We ran HISS on C substituting for N in V3Ga2N in P4132 (12.5% C) and found that its density of states within about 0.4 eV of the Fermi energy is 0.342 states/eV per atom.
When As substituting for Sb (site 6 of 8) in In2Ga3Al3Sb8 in P1 (1 in 16) is calculated with r2SCAN, the lattice parameter a is 4.385 Å, the lattice constant b is 7.614 Å, the lattice constant c is 15.11 Å, the mean dopant-site bond length (CN = 4) is 2.570 Å and the volumetric strain based on volume per atom is -1.332 %.
When orthorhombic Co₃IrAl₄ in Pmmm is calculated with PBEsol, the E_f is -0.68 eV per atom.
We ran PBEsol on a neutral vacant Ga site (Va_{Ga}) (site 2 of 2) in monoclinic InGa₂B₂Sb₅ in Cm (periodic cell with 30 atoms) and found that its density of states within about 0.4 eV of the Fermi energy is 0.238 states/eV per atom.
We ran PBEsol on LaAu2GaSi in P4/nmm and found that its bulk elastic modulus is 113 GPa.
We ran r²SCAN+rVV10 on a 2D slab of triclinic MnTa₂F₁₂ in P1̄ (2-layer) and found that its maximum site-projected spin moment is 4.422 μ_B.
When tetragonal ZrGe₅N₈ in I4̄ is calculated with r2SCAN, the electron effective mass is 0.23 m_e.
When a 2D slab of monoclinic HfZrTaS₆ in Cm (2-layer) is calculated with rev-vdW-DF2, the density of states within about 0.2 eV of the Fermi energy is 0.327 states/eV per atom.
We ran HSE06 on orthorhombic Ta₄B₇P in Pmm2 (mid pair) (remark: doubtful: it includes the strain energy of another functional's geometry) and found that its pair binding energy (negative = bound) is -1.017 eV.
When the (010) surface of CaMg2S3 in Immm (5.4 Å film) is calculated with LDA, the CBM depth below vacuum is 2.55 eV.
When an orthorhombic LaNiSnSi(0 0 1) slab in Cmcm (6.5 Å slab) is calculated with SOGGA, the workfunction is 3.88 eV.
We ran PBEsol+SOC on a rhombohedral LiErS₂(112̄0) slab in R3̄m (3.9 Å slab) and found that its net spin moment is 0.71 μB/atom.
When Cd on the Al site (Cd_{Al}) (next to 8 Al, 2 Nb, 1 Ta and 1 W) in orthorhombic TaNbWAl₉ in Fmm2 (1/27 substitution) is calculated with PBEsol, the energy of substitution is 0.79 eV.
We ran OFR2 on a neutral vacant Zr site (Va_{Zr}) (site 2 of 5) in tetragonal Mg₃HfZr₁₂ in P4/mmm (periodic cell with 32 atoms) and found that its density of states within about 0.4 eV of the Fermi energy is 1.144 states/eV per atom.
We ran PBEsol on a monoclinic CdSbP(1 0 0) slab in C2 (6.6 Å slab) and found that its E_vac − E_VBM is 4.59 eV.
When a neutral Zr vacancy (8-fold site) in Zr5Pb3P in P63/mcm (36-atom cell) is calculated with PBEsol, the density of states within about 0.4 eV of the Fermi energy is 0.598 states/eV per atom.